Computed values

Calculations on O5SiTiZn [Cc, No. 9] with r2SCAN yield a volume of 9.4 Å³/atom.

Calculations on a (31-1) slab of Ca3O8V2 [C2/m, No. 12] with r²SCAN+U yield a surface energy of 0.74 J/m2.

Calculations on a (131) slab of HfPd2Zr3 [Fmm2, No. 42] with r2SCAN yield an adsorption energy of H by r2SCAN of -1.22 eV.

With HSE06, as a correction to r²SCAN, we obtain for a (1-11) slab of Bi2La2Mg3NiO24Sr4Ta4 [P-1, No. 2] (against: InP) (remark: from the mean of two faces 1.3 eV apart; about 1.0 eV less on a face of like energy) an ionisation energy by HSE06 of 5.85 eV and an electron affinity by HSE06 of 1.13 eV.